r²SCAN+rVV10 gives rhombohedral AgMgScI<sub>6</sub> (R3, rhombohedral) a magnetic moment of 0.00 μB/atom.
r²SCAN+rVV10 gives monoclinic In<sub>3</sub>SeBr<sub>3</sub> (P2<sub>1</sub>, monoclinic) a magnetic moment of 0.00 μB/atom.
r²SCAN predicts that tetragonal NaMg<sub>3</sub>In<sub>4</sub> (P4/mmm, tetragonal) has a magnetic moment of 0.00 μB/atom.
r²SCAN predicts that HgIn2Ga (R-3m) has a magnetic moment of 0.00 μB/atom.
r²SCAN+rVV10 gives monoclinic SnAs<sub>2</sub>S (Pm, monoclinic) a magnetic moment of 0.00 μB/atom.
r²SCAN gives trigonal Nb<sub>5</sub>W (P-3m1, trigonal) a magnetic moment of 0.00 μB/atom.
r²SCAN predicts that orthorhombic CsBiTa<sub>2</sub>O<sub>7</sub> (Pmc2<sub>1</sub>, orthorhombic) has a magnetic moment of 0.00 μB/atom.
r²SCAN gives monoclinic Ba<sub>2</sub>Bi<sub>2</sub>O<sub>2</sub>Se<sub>3</sub> (C2/m, monoclinic) a magnetic moment of 0.00 μB/atom.
r²SCAN+rVV10 gives orthorhombic SbOCl (antimony oxychloride) (Pnma, orthorhombic) a magnetic moment of 0.00 μB/atom.
HSE06 gives Sn2SiN4 (Fd-3m) a magnetic moment of 0.00 μB/atom.
PBEsol predicts that tetragonal La<sub>4</sub>YAcIn<sub>2</sub> (I4/mmm, tetragonal) has a magnetic moment of 0.00 μB/atom.
r²SCAN predicts that NbGaGe (Cmcm) has a magnetic moment of 0.00 μB/atom.
r²SCAN gives rhombohedral CsGa<sub>7</sub> (R-3m, rhombohedral) a magnetic moment of 0.00 μB/atom.
r²SCAN gives trigonal CaGe<sub>2</sub>S<sub>2</sub> (P-3m1, trigonal) a magnetic moment of 0.00 μB/atom.
r²SCAN predicts that Y2Os3Be (R-3m) has a magnetic moment of 0.00 μB/atom.
r²SCAN predicts that orthorhombic NbMoBeB<sub>2</sub> (Cmcm, orthorhombic) has a magnetic moment of 0.00 μB/atom.
r²SCAN gives Sr3Cu3ZnH (R3m) a magnetic moment of 0.07 μB/atom.
r²SCAN+rVV10 gives CsBa2I4Cl (I4/mcm) a magnetic moment of 0.00 μB/atom.
r²SCAN gives Li3BiO4 (P42/mnm) a magnetic moment of 0.00 μB/atom.
r²SCAN gives tetragonal MgCo<sub>2</sub>P<sub>2</sub> (I4/mmm, tetragonal) (remark: the magnetic order is undecided) a magnetic moment of 0.00 μB/atom.
r²SCAN+rVV10 predicts that rhombohedral Sr<sub>3</sub>SnSe<sub>4</sub> (R3m, rhombohedral) has a magnetic moment of 0.00 μB/atom.
r²SCAN gives hexagonal LiYRuRh<sub>3</sub> (P6<sub>3</sub>mc, hexagonal) a magnetic moment of 0.17 μB/atom.
r²SCAN+D4 gives WO2(SO4) (Pc) a magnetic moment of 0.00 μB/atom.
PBEsol gives tetragonal PbSO<sub>4</sub> (lead sulfate) (I4<sub>1</sub>/a, tetragonal) a magnetic moment of 0.00 μB/atom.
optB86b-vdW gives Al2GeI8 (C2/m) a magnetic moment of 0.00 μB/atom.
r²SCAN+rVV10 predicts that SnBi2 (P-3m1) has a magnetic moment of 0.00 μB/atom.
r²SCAN+rVV10 gives ThSiS (I4/mmm) a magnetic moment of 0.00 μB/atom.
r²SCAN gives cubic Pt<sub>7</sub>Ga (Fm-3m, cubic) a magnetic moment of 0.00 μB/atom.
r²SCAN+rVV10 predicts that zinc-blende manganese sulfide has a magnetic moment of 0.00 μB/atom.
r²SCAN gives monoclinic Cs<sub>2</sub>Y<sub>2</sub>W<sub>3</sub>O<sub>13</sub> (C2/c, monoclinic) a magnetic moment of 0.00 μB/atom.
r²SCAN gives monoclinic Rb<sub>3</sub>CuAg<sub>2</sub>P<sub>2</sub> (C2/m, monoclinic) a magnetic moment of 0.00 μB/atom.
r²SCAN gives monoclinic NaNO<sub>3</sub> (sodium nitrate) (Cc, monoclinic) a magnetic moment of 0.00 μB/atom.